DFT results

[DFT (r2SCAN)] tetragonal TaPd₂Pt₅ [I4/mmm]: ε2^inter(0.5 eV) = 94, ε2^inter(0.75 eV) = 76, ε2^inter(1 eV) = 67, ε2^inter(1.25 eV) = 53, ε2^inter(1.5 eV) = 53, ε2^inter(2 eV) = 26
[DFT (r2SCAN)] Ag4ScF7 [C2/m]: shortest Sc–F distance = 1.99 Å, shortest Ag–F distance = 2.26 Å
[r2SCAN+U] Sr2YCr3O8 [P4/mmm]: shortest Cr–O distance = 1.85 Å, shortest Y–O distance = 2.39 Å, shortest Sr–O distance = 2.61 Å
[r2SCAN+rVV10] orthorhombic C₆H₆ClN [Pnma]: hole effective mass along a = 1.7 m_0, hole effective mass along the c axis = 1.7 m_0, hole effective mass along [010] = 23 m_0
[r2SCAN+rVV10] monoclinic BaInCl₃ [P2₁/m]: me* along b = 1.3 m_0, effective mass mn* for electrons 3° away from [101̄] = 1.7 m_0, effective mass mn* for electrons 8° away from [101] = 4.9 m_0
[DFT (r2SCAN)] Pt2Ge3 [R-3c]: shortest Pt–Ge distance = 2.46 Å
[r2SCAN+U shifted to the HSE06 gap] monoclinic MgMn₄O₈ [C2/m]: optical absorption edge at 1 μm⁻¹ (direct transitions only) = 2.89 eV, calculated optical absorption onset relative to Eg = 0.33 eV, optical absorption edge at 10 μm⁻¹ (direct transitions only) = 3.46 eV, linear absorption coefficient (direct transitions, 589 nm) = 0.00 per μm, ideal PCE at 0.5 μm absorber thickness (direct transitions only) = 5.0 %
[DFT (r2SCAN)] FeAs4 [C2/c]: energy above the convex hull = 17 meV atom⁻¹, E_coh per atom = 3.29 eV per atom, D_calc = 6.53 g/cm³
[DFT (r2SCAN)] cubic LaFe₄P₁₂ [Im3̄]: occupation n_3p per P atom = 3.4, centroid of the occupied P 3p PDOS (EF = 0) = -3.85 eV
[DFT (r2SCAN)] rhombohedral YSbO₃ [R3m]: energy above the convex hull = 120 meV atom⁻¹, E_coh per atom = 5.63 eV per atom, D_calc = 4.84 g/cm³, ΔHf (incl. SOC) = -2.590 eV per atom
[r2SCAN+rVV10] rhombohedral CaYSe₂ [R3̄m] (remark: metallic, and in good metals electrons carry most of the heat): Wiedemann–Franz estimate of the electron thermal conductivity in r2SCAN at 300 K = 26 W/(m K), Pugh's ratio B/G = 1.57, vl = 5.12 km/s, transverse elastic wave velocity vt = 3.00 km/s, Debye velocity = 3.33 km/s, characteristic Debye temperature Θ = 341 K, theoretical minimum κL = 0.73 W/(m K)
[DFT (r2SCAN)] rhombohedral Mg₂AgAu₄Al [R3̄m]: CIE L* = 92, CIELAB a* = -3, CIELAB b* = -1, C*ab = 3
[DFT (r2SCAN)] tetragonal Ti₅Mn₄Ru [P4/mmm]: unscreened Drude plasma energy = 4.55 eV, minimum unscreened ħω_p over polarizations = 3.35 eV, position of the lowest plasmon resonance = 9.98 eV, fraction of incident sunlight absorbed by an opaque specimen = 44 %, visible light transmittance of a 10 nm film = 24 %, spectral width of the indefinite-permittivity range = 0.00 eV
[hybrid DFT (HSE06)] C12H21CuN2Si [P-1]: calculated band-gap energy = 4.29 eV
[DFT (r2SCAN)] LiZnBO3 [P-1]: average net Bader charge per Li atom = 0.90 e, average net Bader charge per Zn atom = 1.34 e, average net Bader charge per B atom = 2.42 e, average net Bader charge per O atom = -1.55 e
[r2SCAN+rVV10] hexagonal LaPtSb [P6₃mc]: bulk modulus B = 97 GPa